Simulation summary

The Sᵢ defect in nickel [Fm3̄m] (ferromagnetic phase, S at its ground-state site, 6 Ni in its first shell) was studied in RPBE, where its S vibrational energy ħω (lowest of three modes, frozen host lattice) equals 52 meV, its S LVM energy (middle of 3 modes, fixed host) equals 52 meV and its energy of the highest of the three local vibrational modes of S in a frozen host lattice equals 52 meV.

Within DFT (r2SCAN), interstitial S diffusion in dinickel silicide [Pnma] (highest saddle point for 1D diffusion parallel to [010], S adjacent to 6 Ni and 3 Si, host Si moved off lattice positions) is found to have a lower local-mode energy ħω_⊥ of sulfur transverse to the path (frozen host) of 50 meV and an upper local-mode energy ħω_⊥ of sulfur transverse to the path (frozen host) of 61 meV.